First-principles data

Compound  Symmetry  Method  Result
Zr2O  P312  r2SCAN  density of electronic states at ε_F 0.39 per eV per atom
K2PtO3  P63/mcm  r2SCAN  nearest-neighbour Pt–O distance 2.06 Å; nearest-neighbour K–O distance 2.70 Å
Al₂₀Cr₂Ce  No. 227  r2SCAN  ε_1 at 633 nm -16; imaginary part of the relative permittivity at 633 nm 31
CrNa₆P₄  No. 186  r2SCAN  mean Na Bader volume 10.2 Å³; mean Cr Bader volume 11.6 Å³; mean P Bader volume 42.6 Å³
CoTbH₄  No. 63  r2SCAN  nearest-neighbour Co–H distance 1.63 Å; nearest-neighbour Tb–H distance 2.27 Å
InRh₄MgSc₂  No. 123  r2SCAN  interband part of Im ε(ω) at a photon energy of 3 eV 9.4; interband part of Im ε(ω) at a photon energy of 5 eV 10
BiNa₂SbO₄  No. 5  r2SCAN  E above hull 57 meV atom⁻¹; cohesive energy (E_coh) 3.84 eV per atom; crystallographic density D_x 5.92 g cm⁻³; energy of formation including the spin-orbit interaction -1.499 eV per atom
Ga₄Pd₂NiCa  No. 166  r2SCAN  intraband plasma frequency 5.49 eV; rms band velocity at the Fermi level 7.69 ×10⁵ m/s; ρλ 13.3 ×10⁻¹⁶ Ω m²; lowest plasma frequency ω_p 3.04 eV; largest principal plasma frequency 6.37 eV; ρ_0λ along the best axis 10.1 ×10⁻¹⁶ Ω m²
CrCaCs₂I₆  No. 12  r2SCAN+U+rVV10  cell volume per atom 42.2 A^3/atom
Ni₂ZrSi₂  No. 129  HSE06  calculated bandgap 0.00 eV
Ru₂Mg₃Y₄  No. 10  r2SCAN  interband part of Im ε(ω) at a photon energy of 3 eV 11; interband part of Im ε(ω) at a photon energy of 5 eV 4.7
Mn₄CaSr₆O₁₃  No. 4  r2SCAN+U  effective mass of electrons 18.00 mₑ
LaYbSn  I4/mmm  r2SCAN  (ρλ)_max (worst transport axis) 92.2 ×10⁻¹⁶ Ω m²
Pd8GeSb2  C2/m  r2SCAN  volume-normalised absorption cross-section of a small spherical particle in water over 400–700 nm 21 μm²/μm³; volume-normalised absorption cross-section of a small spherical particle in water over 700–1350 nm 5.4 μm²/μm³
YAsO₃  No. 11  r2SCAN shifted to the HSE06 gap  energy at which direct absorption first reaches 1 per micrometre 3.92 eV; calculated absorption onset relative to the band gap 0.19 eV; energy at which direct absorption first reaches 10 per micrometre 4.52 eV; linear absorption coefficient (direct transitions, 589 nm) 0.00 per μm; ideal solar cell efficiency for a 0.5 μm thick absorber with direct absorption only 0.1 %
cubic Laves phase Rh₂Pu  -  r2SCAN  DOS at E_F with SOC 1.44 per eV per atom